First-principles data

[r2SCAN on r2SCAN+rVV10 geometries] a free-standing (0001) film of 6 cation layers cut from wurtzite (P63mc) ZnO, 2×2 cell, with 4 × (F⁻ added on the positive face and H⁺ added on the negative face) per 36 Å² cell (remark: not checked against measurements; the relaxation didn't fully converge; unsure, as the film's gap is nearly or fully closed in r2SCAN+rVV10; without spin, though a triplet is lower in r2SCAN+rVV10; includes the effect of the field from its faces' net charge): surface excess energy per unit area relative to the parent crystal and gaseous HF at 0 K, averaged over both sides = 0.919 J m-2, total energy referenced to the bulk P63mc wurtzite crystal and isolated HF molecules (T = 0 K) = 172.8 meV per cation
[LDA on r2SCAN+rVV10 geometries] vacuum-separated Hf0.5Zr0.5O2 (001) slab containing 6 cation planes and constructed from the non-centrosymmetric orthorhombic structure (space group Pca2_1), polar axis c, Hf and Zr in alternate planes, with 2 H2O taken up on each face per 26 Å² cell, faces named by its polarization as cut (remark: not checked against measurements; the film left that phase as it relaxed, and what it became depends on the search): surface excess energy per unit area relative to the parent crystal and gaseous H2O at 0 K, averaged over both sides = -0.598 J m-2, energy with respect to the bulk monoclinic (P21/c) phase and isolated H2O at 0 K = -120.7 meV per cation
[one-shot HSE06 on r2SCAN+rVV10 orbitals and geometries] substrate-free HfO2 film 2 cation layers thick, cut parallel to the (110) plane of the tetragonal P42/nmc crystal, indexed on a 3.6 × 3.6 × 5.2 Å cell, in-plane lattice relaxed, with areas as cut, bare (remark: not checked against measurements; the film left that phase as it relaxed, and what it became depends on the search): slab energy in excess of the bulk crystal divided by the total area of both surfaces = 0.573 J m-2, energy with respect to the bulk monoclinic (P21/c) phase = 620.5 meV per cation